DFT results

With hybrid DFT (HSE06), we obtain for Os on the Ti site in rutile (titanium(IV) oxide) (charge -1, spin 1/2, about C2h symmetry, nucleus: Ti with 6 O at 1.87 to 2.05 Å, 2.84 Å from the atom with the most spin, mean of 2 alike) (remark: hardly checked against measurements for such a metal) a ⁴⁷Ti isotropic hyperfine coupling constant of -0.51 MHz and an axial component of the ⁴⁷Ti hyperfine tensor, (A∥ − a_iso)/2 of -0.27 MHz.
Calculations on h-BN-like GaN with 8.33% In substitution on the cation sublattice, layers constrained to be planar (lattice-matched in plane to wurtzite (0001), biaxially strained by -2%, one SQS supercell (Ga44In4N48)) with DFT (PBEsol) (remark: not checked against measurements) yield a unit-cell dimension a of 3.148 Å and a cell length c of 5.627 Å.
With DFT (r2SCAN), we obtain for N_O near the a-HfO2/a-InGa3Zn2O8 interface (layer: amorphous InGa3Zn2O8, distance from interface 1: 1.5 Å, bonded atoms: 2 Ga + 1 Hf) (remark: one site in one model; a metastable level in HSE06; the glass itself may hold the carrier; the same calculation in HSE06 missed its lab check) a thermodynamic transition level ε(0/-1) relative to the valence band maximum of amorphous InGa3Zn2O8 of 1.18 eV.
Calculations on the etch step (*O)3Si(OSi(CH3)3) + HF(g) → (*O)2SiF(OSi(CH3)3) + *OH (HF breaking the Si-O back bond) on amorphous SiO2 with 2.1 OSiMe3 and 2.1 OH per nm² (at the Si that starts bonded to O at 1.59, O at 1.61, O at 1.65 and O at 1.65 Å, whose 1.65 Å bond breaks, 1.45 nm² cell) with r²SCAN+rVV10 (remark: one patch of a glass that a learned potential made; one site of one small amorphous model; charges from the smooth valence density) yield a Σq_Bader (gas-derived atoms, TS) of -0.11 e and a total Bader charge of the gas-derived atoms in the adsorbed product state of -0.19 e.
With r²SCAN+rVV10, we obtain for charge-compensated Ca-doped tetragonal ZrO2 (P42/nmc) with Ca on 6.25% of cation sites and vacancies on 3.12% of O sites (coherent with the (111) plane of the polar phase at 0% biaxial strain, in its own most stable orientation, one SQS supercell (Zr30Ca2O62)) a ρ of 5.845 g/cc and an effective polar vibrational mode frequency of 217 1/cm.
With hybrid DFT (HSE06), we obtain for near-interface C_O plus H in an a-SiO2/a-InGaZnO4 stack (2.5 Å into the a-InGaZnO4 from interface 2) (remark: one site in one model; the glass itself may hold the carrier; the passivant doesn't stay bonded at the defect; includes a wider rearrangement of the stack; an unsure charge correction; its depth differs with its charge; this method missed its lab check) a thermodynamic transition level ε(+7/+5) relative to the valence band maximum of amorphous InGaZnO4 of 2.45 eV and a thermodynamic transition level ε(+5/-1) relative to the valence band maximum of amorphous InGaZnO4 of 2.51 eV.
With PBEsol on HSE06 geometries, we obtain for N on the O site paired with Nb on the Zr site in m-zirconium(IV) oxide (charge +1, spin 1/2, on the O site with 3 Zr at a mean 2.09 Å, about C1 symmetry, nucleus: Nb with 6 O at 1.91 to 2.23 Å and 1 N at 2.02 Å, part of the defect, 2.02 Å from the atom with the most spin) (remark: this charge is never the stable one) a site spin magnetisation (Voronoi-cell integration) of -0.017 electrons.
Calculations on a single Cu adatom at a B step (with a triangular microfacet) of Ti(0001) with transition-state theory on PBEsol (remark: the same calculation in r2SCAN+rVV10 missed its lab check on barriers) yield a periphery-diffusion hopping rate per path along the foot of the step at 25 °C of 9.3e+09 s⁻¹ and a periphery-diffusion hopping rate per path along the foot of the step at 100 °C of 2.7e+10 s⁻¹.
Calculations on the aqueous SiF3-Ge(SiH3)3 + HF reaction (Si–Ge cleavage, SiGe cluster model) (extra explicit waters: 3, etchant: 1 M, mechanism: associative) with ωB97M-V/SMD//B3LYP-D4 (remark: this method missed its lab check) yield an electronic energy ΔE of the product complex referenced to the free reactants of -121.8 kJ/mol.
Calculations on the reaction O-H* + GeCl4 → O-GeCl3* + HCl (first ligand exchange) on hydroxylated monoclinic HfO2 (-111) with terminal and bridging OH densities of 2.3 and 2.3 nm⁻² respectively (computational cell spanning 1.31 nm^2) with r²SCAN+rVV10 (remark: other bonds change too) yield a highest occupied level of the slab relative to the vacuum level after the reaction and removal of any gaseous product of -6.82 eV, an energy of the slab's lowest unoccupied state relative to the vacuum level after reaction and removal of any gas-phase product of -3.28 eV and an outward dipole moment change Δμ per cell after the reaction step, relative to the surface before it, excluding any gas-phase product of 0.12 e Å.
Calculations on the oxidation of the Si-Si linkage in Si(SiH3)(OH)2-SiH3 (a molecular model of silicon) in aqueous media with H2SO5 as the oxidant (+3 explicit H2O, [preassociated etchant] = 1 M, one-step oxidation) with ωB97M-V/SMD//B3LYP-D4 (remark: this method missed its lab check) yield a Gibbs free energy barrier at 25 °C (largest rise from the reactants or any preceding minimum) of 93.6 kJ/mol and a common logarithm of the transition-state theory (TST) rate per bond per second with 1 molar pre-associated etchant at 25 °C of -3.6.
Calculations on an ordered monolayer of the phosphonic acid C6H7O3P (R-PO(OH)2 → RPO3H* + ½ H2, R = phenyl) on bare CoSi2(111), ending in a Si-Co-Si trilayer (coverage 4.1 molecules nm⁻², 2 per surface cell) with optB88-vdW on rev-vdW-DF2 geometries (remark: not checked against measurements; a proton has passed between the heads, so the equation gives their average form; includes a rearrangement of the surface) yield a grafting energy per molecule from the vapour onto the ungrafted surface (favourable when negative) of -2.44 eV.
With r²SCAN on HSE06 geometries, we obtain for N on O's site next to a vacancy of O in MgO (space group Fm-3m) (charge 0, spin 1/2, about C2v symmetry, nucleus: N with 6 Mg at 2.04 to 2.09 Å, part of the defect, 4.74 Å from the atom with the most spin) a quadrupolar coupling constant CQ for nitrogen-14 of 0.93 MHz and a site spin magnetisation (Voronoi-cell integration) of 0.061 electrons.
Calculations on Sb on a lattice site paired with Sb on a lattice site in Si (elemental silicon) (spin magnetic moments of 0 and 1 μB in charge states +2 and +1, respectively) with hybrid DFT (HSE06) (remark: the pair isn't bound at some charges; depends on the cell's size; such values missed their lab check) yield a free-to-bound emission linewidth at 0 K (electron capture in charge state +2) of 0.04 eV and a free-to-bound emission linewidth at 0 K (hole capture in charge state +1) of 0.04 eV.
Calculations on a surface O atom (bonded to 3 Al; 3.2 Å below the adsorbate-free surface's top heavy atom) beside reacted EtOH (split into C2H5O (on Al) and H (on O)) on clean surface of Al2O3 in the amorphous phase (surface coverage 0.90 nm⁻²) with r²SCAN ΔSCF on r²SCAN+rVV10 geometries (remark: one small patch, and a learned potential made the glass; other products may be lower) yield a binding energy Eb of the oxygen 1s level with respect to the vacuum level of the surface without adsorbates (calibrated to one measured line) of 537.05 eV, an EB(O 1s) − EB(substrate O 1s) of 0.18 eV, an O 1s XPS shift due to initial-state effects, measured from the substrate's own peak of 0.43 eV and a relaxation contribution to the O 1s chemical shift with respect to the substrate peak of -0.25 eV.
With RPBE//rev-vdW-DF2, we obtain for the reaction CH3CHC* → CH2CHC* + H* on Al/Cu-terminated θ-CuAl2(101) (remark: not checked against measurements) an energy of reaction with all species adsorbed separately of 0.45 eV.
Calculations on an O atom (bonded to 2 Ga and 1 Zn; 3.16 Å from the defect) at interstitial H (charge +1; as a hydroxyl; nearest metals Ga at 2.4 Å, Zn at 2.4 Å, Ga at 2.7 Å, Ga at 2.7 Å and Zn at 2.9 Å) in amorphous Ga-Zn mixed oxide with a molar Ga-to-Zn ratio of 1:1 with HSE06 on r²SCAN geometries (remark: such values missed their lab check; a learned potential made the glass; includes a lasting rearrangement of the glass) yield a ¹⁷O quadrupolar coupling constant C_Q of 4.37 MHz.
With rev-vdW-DF2, we obtain for Al(CH3) adsorbed on Rh(100) (periodic surface cell of 1.16 square nanometres) (remark: not checked against measurements; the surface itself rearranges; a forced packing, past saturation) a mean energy of formation per adsorbate from Al(s), CH4(g) and H2(g) at 13.8 per nm² of -0.27 eV.
Calculations on tetragonal (P4mm) PbZr0.5Ti0.5O3(001) sandwiched between LaO-terminated LaNiO3(001) electrodes under short-circuit conditions (17 cation layers thick, (Zr,Ti)O2-terminated, ordered alloy, cubic perovskite LaNiO3 electrodes strained to the film, abrupt single-domain model) with r²SCAN+rVV10 (remark: not checked against measurements) yield an avg. out-of-plane polar cation–anion offset (bulk) of 0.42 Å.
With r²SCAN on HSE06 geometries, we obtain for Y on Ge's site next to a vacancy of O in α-quartz GeO2 (space group P3121) (charge 0, spin 1/2, about C1 symmetry, nucleus: O with 2 Ge at 1.75 to 1.77 Å, 1.77 Å from the atom with the most spin) (remark: this charge is never the stable one; in a test radical the isotropic part was over 25% off the all-electron value) an isotropic ¹⁷O hyperfine constant A_iso of -24.9 MHz and a ¹⁷O anisotropic hfi parameter (A∥ − a)/2 of -15.7 MHz.
With harmonic transition-state theory on rev-vdW-DF2, we obtain for the loss of one O atom from adsorbed HCOOH to the Ir(111) surface, leaving CHOH* and O*, at a chlorine precoverage of 7.8 atoms per nm² (periodic surface cell of 1.03 square nanometres) (remark: this method missed its lab check on clean surfaces' barriers; the layer rearranges into a higher form than its reference, and a lower one may exist; the search may have missed a lower arrangement of the layer) a log10 kf(200 °C) in s⁻¹ of -6.4, a log10 kf(300 °C) in s⁻¹ of -3.5, a log10 kf(400 °C) in s⁻¹ of -1.5, a log10 of the reverse rate coefficient in s⁻¹ per surface site at 300 °C, for unit coverages of the reacting species of 6.0 and a decadic logarithm of the reactive sticking coefficient at 300 °C in the absence of blocking by the layer of -16.8.
Calculations on AlH3(N(CH3)3) adsorbed on Al-terminated γ-TiAl(110) precovered with 8.8 Cl per nm² (1.37 nm² cell) with r²SCAN+rVV10//rev-vdW-DF2 (remark: the same calculation in rev-vdW-DF2 missed its lab check on clean surfaces; the surface itself rearranges; the layer rearranges into a lower form than its reference; an adsorbed state may be short-lived; it may split as it lands; the layer has a lower arrangement that the search missed; the search may have missed a lower arrangement of the layer; may include a further rebuilding of the surface; the layer is metastable; the slab's lower magnetic state isn't used) yield an adsorbate binding energy (negative = attractive) of -2.19 eV.
With hybrid DFT (HSE06), we obtain for a •Si≡C3 center with O added close to the SiO2/4H-SiC{0001} interface of model 3 (0.7 Å into the 4H-SiC from its (0001) silicon-face interface with SiO2 (interface 1)) (remark: one site in one model) a spin-only total magnetic moment of the supercell, charge state -1 of 0.00 μ_B, a d(O–Si), shortest bond of the O atom, q = -1 of 1.547 Å and a Q(O) from IAO analysis, charge state -1 of -1.01 e.
Calculations on the reaction H2* → 2 H* on Si-terminated IrSi(011) (axes b < a < c) precovered with 8.9 Cl per nm² (periodic surface cell of 1.57 square nanometres) with optB88-vdW//rev-vdW-DF2 (remark: not checked against measurements) yield an energy of reaction with all species adsorbed separately of -0.86 eV.